Calculated properties

compound, case, method, remark, "calculated centroid of the second-lowest in-gap impurity band, measured from the valence band maximum [eV]", calculated E − E_V at the bottom of the second-lowest in-gap impurity band [eV], calculated top of the second-lowest impurity band in the gap above the valence band edge [eV], filling fraction of the second-lowest in-gap impurity band [%], Sb weight of the second-lowest in-gap impurity band [%], percentage of the second-lowest in-gap impurity band on the neighbors of Sb [%]
"Sb-doped InGaZnO4 (R3m, 25% of Ga sites substituted, 3.1×10²¹ cm⁻³)", "crystal with separate Ga and Zn layers, neutral dopants in a periodic supercell, undoped r2SCAN lattice parameters, C_s site symmetry, without SOC", HSE06 on r2SCAN geometries, not checked against measurements, 0.55, 0.09, 0.65, 100, 31, 46